Calculated properties

Mo$_{2}$HfCN$_{2}$ (P-3m1, #164), using the HfNb$_{2}$CN$_{2}$ cell parameters by DFT (PBEsol) => electronic density of states near the Fermi level (within about 0.2 eV) 0.547 states/eV per atom
Ca-Mg-Mn-Bi compound CaMgMn$_{2}$Bi$_{4}$ (Pmm2, #25) by DFT (PBEsol) (remark: doubtful) => electronic density of states near the Fermi level (within about 0.2 eV) 0.469 states/eV per atom
ordered W$_{0.5}$Mo$_{0.5}$ (R-3m, #166) by DFT (r2SCAN) => electronic density of states near the Fermi level (within about 0.2 eV) 0.693 states/eV per atom, average Fermi velocity 7.105 10⁵ m/s, relative energy E$_{rel}$ vs. the CsCl-type polymorph 441.6 meV atom⁻¹
FeCo3 (Cmmm), +1.5% uniaxial strain along [001] by DFT (PBEsol) => electronic density of states near the Fermi level (within about 0.2 eV) 1.065 states/eV per atom, average Fermi velocity 2.929 10⁵ m/s, spin polarization near the Fermi level -59.28 %, maximum site-projected spin moment 2.456 μ_B, energy difference ΔE with respect to the unstrained lattice 1.762 meV atom⁻¹, uniaxial stress (tension positive) 3.693 GPa
titanium niobium molybdenum nitride (TiNbMoN$_{3}$) (Imm2, #44) by DFT (PBE) => electronic density of states near the Fermi level (within about 0.2 eV) 0.504 states/eV per atom
PtHfS$_{2}$Te$_{2}$ (Pm, #6), ε$_{biax}$ = +1% in the (001) plane by rev-vdW-DF2 (remark: doubtful) => electronic density of states near the Fermi level (within about 0.2 eV) 0.154 states/eV per atom
KLaIrO4 (I4mm), +1.5% biaxial strain in the (110) plane by r2SCAN+rVV10 => electronic density of states near the Fermi level (within about 0.2 eV) 0.524 states/eV per atom
ordered Si$_{0.5}$Ge$_{0.125}$Sn$_{0.375}$ (Cm, #8), (001) biaxial strain, ε$_{∥}$ = -4.5%, ε$_{⊥}$ = 0 by DFT (PBEsol) => electronic density of states near the Fermi level (within about 0.2 eV) 0.207 states/eV per atom, energy difference ΔE with respect to the unstrained lattice 49.88 meV atom⁻¹, average in-plane stress (tensile positive) -7.522 GPa
anti-NiAs-type NbN by MS2 => electronic density of states near the Fermi level (within about 0.2 eV) 0.191 states/eV per atom, average Fermi velocity 4.317 10⁵ m/s
Ge$_{2}$CrWTe$_{6}$, 2D sheet by DFT (PBE) => electronic density of states near the Fermi level (within about 0.2 eV) 0.465 states/eV per atom, spin polarization near the Fermi level 51.85 %, maximum site-projected spin moment 2.792 μ_B
Co3PtSi4 (R3) by DFT (PBE) => electronic density of states near the Fermi level (within about 0.2 eV) 0.430 states/eV per atom
Ge2BiGaSe5 (P3m1) by rev-vdW-DF2 => electronic density of states near the Fermi level (within about 0.2 eV) 0.342 states/eV per atom
ordered Zr$_{0.5}$Hf$_{0.5}$Si$_{0.5}$Ge$_{0.5}$ (Pm, #6), using the ZrTiSiGe cell parameters by RPBE => electronic density of states near the Fermi level (within about 0.2 eV) 0.212 states/eV per atom
VTi$_{3}$Si$_{3}$Ge (Pm, #6), (010) biaxial strain, ε$_{∥}$ = +2%, ε$_{⊥}$ = 0 by DFT (PBEsol) => electronic density of states near the Fermi level (within about 0.2 eV) 0.654 states/eV per atom, energy difference ΔE with respect to the unstrained lattice 10.08 meV atom⁻¹, average in-plane stress (tensile positive) 5.541 GPa
ordered Cd$_{0.5}$Zn$_{0.5}$Se (R-3m, #166) by vdW-DF-C09 (remark: doubtful) => electronic density of states near the Fermi level (within about 0.2 eV) 0.199 states/eV per atom
yttrium titanium oxide (YTiO$_{3}$) (Pm-3m, #221) by DFT (r2SCAN) => electronic density of states near the Fermi level (within about 0.2 eV) 0.371 states/eV per atom
zirconium nickel silicide (ZrNiSi$_{2}$) (Pmn2$_{1}$, #31) by DFT-LDA => electronic density of states near the Fermi level (within about 0.2 eV) 0.304 states/eV per atom
lithium magnesium germanide (LiMg$_{2}$Ge) (Fm-3m, #225) by DFT-LDA => electronic density of states near the Fermi level (within about 0.2 eV) 0.472 states/eV per atom, average Fermi velocity 7.814 10⁵ m/s
ThB6 (Pm-3m) by optB86b-vdW => electronic density of states near the Fermi level (within about 0.2 eV) 0.232 states/eV per atom
AuSbSSe (Amm2, #38), at a pressure of 2 GPa by PW91 => electronic density of states near the Fermi level (within about 0.2 eV) 0.236 states/eV per atom, average Fermi velocity 8.050 10⁵ m/s
Cu-Pd-Ni-Ga compound CuPdNiGa (F-43m, #216) by LAK => electronic density of states near the Fermi level (within about 0.2 eV) 0.523 states/eV per atom, average Fermi velocity 5.705 10⁵ m/s
Ag-Cu-In compound AgCuIn (P3m1, #156) by DFT (r2SCAN) => electronic density of states near the Fermi level (within about 0.2 eV) 0.262 states/eV per atom
WMoCuAl5 (P4/mmm) by PW91 (remark: doubtful) => electronic density of states near the Fermi level (within about 0.2 eV) 0.129 states/eV per atom
PtCr$_{2}$Se$_{2}$Te$_{4}$ (P3m1, #156), ε$_{biax}$ = +1.5% in the (0001) plane by rev-vdW-DF2 => electronic density of states near the Fermi level (within about 0.2 eV) 0.445 states/eV per atom, spin polarization near the Fermi level 39.70 %, maximum site-projected spin moment 2.848 μ_B, energy difference ΔE with respect to the unstrained lattice 3.439 meV atom⁻¹, average in-plane stress (tensile positive) 1.533 GPa
TaHf$_{3}$C$_{3}$Sn (P3m1, #156), at a pressure of 6 GPa by DFT (PBEsol) => electronic density of states near the Fermi level (within about 0.2 eV) 0.456 states/eV per atom
TaVF (Cm), +3% biaxial strain in the (001) plane by RPBE => electronic density of states near the Fermi level (within about 0.2 eV) 0.651 states/eV per atom, average Fermi velocity 3.273 10⁵ m/s
Li-Cd-Au-Sn compound LiCdAuSn (F-43m, #216), using the LiMgAuSn cell parameters by DFT (r2SCAN) => electronic density of states near the Fermi level (within about 0.2 eV) 0.204 states/eV per atom, average Fermi velocity 11.15 10⁵ m/s
LuFeCrO4 (R3m) by DFT (PBE) => electronic density of states near the Fermi level (within about 0.2 eV) 0.595 states/eV per atom, spin polarization near the Fermi level -54.74 %, maximum site-projected spin moment 3.703 μ_B
B1 HfN, ε$_{biax}$ = +2.25% in the (001) plane by DFT (PBE) => electronic density of states near the Fermi level (within about 0.2 eV) 0.324 states/eV per atom, average Fermi velocity 10.18 10⁵ m/s, energy difference ΔE with respect to the unstrained lattice 22.06 meV atom⁻¹, average in-plane stress (tensile positive) 12.44 GPa
rocksalt VC, at a pressure of 6 GPa by DFT (PBEsol) => electronic density of states near the Fermi level (within about 0.2 eV) 0.536 states/eV per atom, average Fermi velocity 4.855 10⁵ m/s
ordered HfVSi$_{1.5}$Ge$_{0.5}$ (Pm, #6), (001) biaxial strain, ε$_{∥}$ = +2.4%, ε$_{⊥}$ = 0 by DFT (PBE) => electronic density of states near the Fermi level (within about 0.2 eV) 0.635 states/eV per atom, energy difference ΔE with respect to the unstrained lattice 18.70 meV atom⁻¹, average in-plane stress (tensile positive) 7.474 GPa
Ta2PSbS2 (Cm) by DFT (PBEsol) => electronic density of states near the Fermi level (within about 0.2 eV) 0.347 states/eV per atom